DFT results

When SrLaCoH6 [F-43m] is calculated with HISS, the net moment is 0.22 μB per atom.